First-principles data

- trigonal Pt$_2$Al$_3$ in P$\bar{3}$m1, self-supporting film (orientation (10$\bar{1}$0), thickness 1.9 nm), 16 atomic planes, both outermost planes Al, [0001] transport at 300 K: PBEsol + non-self-consistent spin-orbit coupling on rescaled r2SCAN geometries (remark: not checked against measurements) width-normalized ballistic conductance at ΔE$_F$ = -0.2 eV 7.13 G₀/nm, width-normalized ballistic conductance at ΔE$_F$ = -0.1 eV 6.29 G₀/nm, width-normalized ballistic conductance at ΔE$_F$ = +0.1 eV 5.43 G₀/nm, width-normalized ballistic conductance at ΔE$_F$ = +0.2 eV 5.20 G₀/nm
- the reaction Ir(EtCp)(cod)* → Ir(cyclo[CH2CH2CHCHCH2CHCHCH])(EtCp)* + H* on Ir(100), cod: 1,5-cyclooctadiene: harmonic transition-state theory on r2SCAN+rVV10//rev-vdW-DF2 (remark: the same calculation in rev-vdW-DF2 missed its lab check on barriers) decadic logarithm of the forward rate coefficient in s⁻¹ at 200 °C 9.3, decadic logarithm of the forward rate coefficient in s⁻¹ at 300 °C 9.9, decadic logarithm of the forward rate coefficient in s⁻¹ at 400 °C 10.4, log10 of the reaction probability per gas-surface collision at 300 °C 0.0
- cubic ordered Ga$_{0.75}$Al$_{0.25}$P in P$\bar{4}$3m, Co substituting for Ga, ordered alloy: r²SCAN number of unpaired electrons in the +1 charge state 1, number of unpaired electrons in the -1 charge state 3, number of unpaired electrons in the -2 charge state 2, m$_{loc}$(Co), q = +1, PAW-sphere projection 0.92 μB, m$_{loc}$(Co), q = -1, PAW-sphere projection 2.17 μB, m$_{loc}$(Co), q = -2, PAW-sphere projection 1.70 μB
- m-HfO$_2$, vanadium substituting for Hf, charge -2, spin 3/2, about C1 symmetry, nucleus: O with 2 Hf at 1.98 to 2.06 Å and 1 V at 2.15 Å, 2.15 Å from the atom with the most spin: HSE ¹⁷O A$_{iso}$ 2.93 MHz, electron–nuclear dipolar coupling constant T for ¹⁷O (A∥ = A$_{iso}$ + 2T) -0.23 MHz, C$_Q$(¹⁷O) -0.79 MHz, electric field gradient asymmetry parameter 0.85, site spin magnetisation (Voronoi-cell integration) 0.032 electrons, s contribution to the site's PAW-sphere spin magnetisation -0.001 electrons
- Si(111)–OH (one OH per topmost Si) after Cl substitution at 2.6 sites per nm², removal of one surface atom as SiCl2(g), 1.15 nm² supercell: r2SCAN+rVV10 (remark: not checked against measurements; an upper bound) lowest-energy removal cost among the sites examined, any ligands taken off the surface 5.58 eV
- transition state for gas-phase ligand exchange between Nb(CH$_3$)$_3$F$_2$ and Al(CH$_3$)$_3$ to give Nb(CH$_3$)$_4$F and Al(CH$_3$)$_2$F, 2-step reaction in the singlet state, step 2: ωB97X-D3(BJ) distance between the Al and F atoms that become bonded in the reaction 1.68 Å, Mayer bond order (MBO) of the Al–F bond created during the reaction 1.00
- amorphous indium-zinc oxide (5:1 In:Zn), O atom (bonded to 4 In; 2.45 Å from the defect) at interstitial H (charge +1; as a hydroxyl; nearest metals In at 2.5 Å, In at 2.6 Å, In at 2.7 Å, In at 2.8 Å and In at 3.2 Å): HSE06 on r2SCAN geometries (remark: such values missed their lab check; a learned potential made the glass; the sign means little, as η is near 1) nuclear quadrupole coupling constant C_Q of ¹⁷O -1.79 MHz
- interphase-boundary diffusion of Al along coincidence-matched Ru(0001)/Ti-terminated TiN(111), lattices matched 16:13 by surface cells, in-plane rotation 13.9°, TiN lattice strained to fit by 0.3% and 0.3%: GGA-PBEsol (remark: the same calculation in r2SCAN missed its lab check; an idealized interface) Arrhenius activation energy for diffusion along [2$\bar{1}$$\bar{1}$0], including any point-defect formation term 3.86 eV, Arrhenius activation energy for diffusion along [01$\bar{1}$0], including any point-defect formation term 3.86 eV, activation energy in the easiest direction minus the bulk value -1.18 eV, activation energy of the triple product sδD_gb minus that of bulk diffusion (easiest direction) -1.50 eV
- amorphous phase of In-Ga-Zn-O with 5:1:6 cation stoichiometry, O atom (bonded to 3 In and 1 Zn; 2.82 Å from the defect) at interstitial H (charge -1; as a hydroxyl; nearest metals Zn at 2.6 Å, In at 2.7 Å, Ga at 2.8 Å, In at 2.9 Å and In at 2.9 Å): HSE06 on r2SCAN geometries (remark: such values missed their lab check; a learned potential made the glass; it may ionize in a larger cell; metals trap two of the electrons, and in HSE06 such forms are almost never as stable as charge +1) nuclear quadrupole coupling constant C_Q of ¹⁷O 1.62 MHz
- HBr-treated bixbyite Y$_2$O$_3$(111) (bare before treatment, 3.1 HBr/nm² adsorbed), 1.94 nm² supercell: r2SCAN+rVV10 (remark: a rebuilt layer, which a real surface needn't reach) E$_{vac}$(modified) − E$_{vac}$(unmodified), each relative to the potential deep in the slab 0.44 eV
- Hf(NEtMe)4 adsorbed on bare bixbyite In2O3(111), molecular adsorption, coverage 0.56 nm⁻²: HSE06-D3//r2SCAN+rVV10 (remark: not checked against measurements) E$_{ads}$ (negative for stable adsorption) -3.25 eV
- near-interface oxygen vacancy in a-ZrO$_2$/a-Al$_2$O$_3$, interface 1, depth 0.1 Å into a-Al$_2$O$_3$, CN(Al) = 2, CN(Zr) = 1: TASK (remark: one site in one model; includes a wider rearrangement of the stack; not converged with the cell's size; a lower structure may be missing; the same calculation in HSE06 missed its lab check) effective electron correlation energy, U_eff, of the defect in charge state +1 -1.48 eV